DFT results

We ran r2SCAN on K2O3(ClO4) in Pmn21 and found that its volume is 16.1 Å³ per atom.

We ran r2SCAN+U on wolframite-type FeVO4 in P2/c and found that its density is 4.76 g/cm³ and its energy above competing phases is 26 meV/atom. As measured, FeVO4 (phase not stated) has a density of 3.65 g/cm³ (crystalline phase).

We ran HSE06 on BeZrAs2 in #156 and found that its volume is 18.9 Å³ per atom.

When Ir2ZnS4 in #227 is calculated with HSE06, the calculated band gap is 2.13 eV.

We ran r2SCAN+U on Ni3BaO6 in #12 and found that its density is 5.22 g/cm³ and its energy above competing phases is 26 meV/atom.

When PdCeF6 in #225 is calculated with r2SCAN, the energy of formation is -2.97 eV per atom.

We ran r2SCAN+rVV10 on ZnFeRbAs2 in #67 and found that its energy of formation is -0.45 eV per atom.

When Al5NiTi2Si2 in #139 (ISPIN = 1) is calculated with r2SCAN, the density is 4.02 g/cm³, the cohesive energy is 4.58 eV/atom and the states at Fermi level is 0.28 per eV per atom.

We ran r2SCAN on IrScGe in #62 and found that its shear modulus is 78 GPa and its Young's modulus is 202 GPa.

When MoLiF6 in #225 is calculated with PBE, the density is 2.91 g/cm³, the energy above competing phases is -35 meV/atom, the cohesive energy is 4.52 eV/atom and the states at Fermi level is 1.23 per eV per atom.

When Sr3V2O8 in R-3m is calculated with r2SCAN+D3, the density is 4.54 g/cm³ and the energy above competing phases is -107 meV/atom.

We ran PBE on UAs in Pm-3m and found that its net moment is 1.42 μB per atom.

When double perovskite strontium zinc tungstate in #14 is calculated with r2SCANh, the calculated band gap is 4.34 eV.

When caesium dihydrogen arsenate in #43 is calculated with PBE, the density is 3.37 g/cm³, the energy above competing phases is -34 meV/atom and the cohesive energy is 3.97 eV/atom. Measurements on CsH2AsO4 (I-42d) find a density of 3.53 g/cm³ (single crystal).

When Sr2ZnBi2 in Ibam is calculated with PBE, the density is 6.36 g/cm³, the energy above competing phases is -15 meV/atom, the cohesive energy is 2.58 eV/atom and the states at Fermi level is 0.076 per eV per atom.

We ran r2SCAN+rVV10 on CdHg2Te3 in #36 and found that its density is 7.14 g/cm³, its energy above competing phases is 10 meV/atom and its cohesive energy is 1.99 eV/atom.